According to r2SCAN, a V_Zn⁰ center (site 1 of 3) in HgZn5S4Te2 (R3) (24-atom cell, chemical potentials of the pure elements) has an energy of formation of 3.14 eV.

According to LDA, a Na_i⁰ center in Na2TiF6 (sodium fluorotitanate) (P-31m) (27-atom cell, chemical potentials of the pure elements) (remark: doubtful: it includes the strain energy of another functional's geometry) has an energy of formation of -1.21 eV.

According to HSE06, an As_Ga⁰ center (site 2 of 2) in Ga4Al3As7 (P1) (42-atom cell, chemical potentials of the pure elements) (remark: doubtful: it includes the strain energy of another functional's geometry) has an energy of formation of 2.51 eV.

At the PBEsol level, a Li_Ge⁰ center in Li2CoGeS4 (Pc) (32-atom cell, chemical potentials of the pure elements) shows an energy of formation of 1.33 eV.